DFT results

Acetylacetone (enol) adsorbed on amorphous Al2O3 with 7.2 OH per nm² (1.11 nm² cell) was studied in transition-state theory on optB88-vdW//r²SCAN+rVV10 (remark: not checked against measurements; one patch of a glass that a learned potential made; the slab has a lower form), where its Arrhenius activation energy of molecular desorption (250 °C) equals 1.40 eV, its log10 of the rate constant of molecular desorption in s⁻¹ (150 °C) equals 2.1, its log10 of the rate constant of molecular desorption in s⁻¹ (250 °C) equals 5.3, its log10 of the rate constant of molecular desorption in s⁻¹ (350 °C) equals 7.5 and its log10 of the rate constant of molecular desorption in s⁻¹ (450 °C) equals 9.0.

Bis(acetylacetonato)dioxomolybdenum adsorbed on a full inhibitor layer of acetylacetone (enol) (bound by Hacac → C5H7O2* + ½ H2; 3.3 per nm²), less one molecule per cell, on clean Mo(110) (supercell area of 1.54 nm²) was studied in transition-state theory on r²SCAN+rVV10 (remark: not checked against measurements; the inhibitors move aside, over an unknown barrier; with estimated vibrations), where its Arrhenius activation energy of molecular desorption (250 °C) equals 3.06 eV, its log10 of the prefactor of molecular desorption in s⁻¹ (250 °C) equals 22.2, its log10 of the rate constant of molecular desorption in s⁻¹ (150 °C) equals -14.2, its log10 of the rate constant of molecular desorption in s⁻¹ (250 °C) equals -7.2 and its log10 of the rate constant of molecular desorption in s⁻¹ (350 °C) equals -2.5.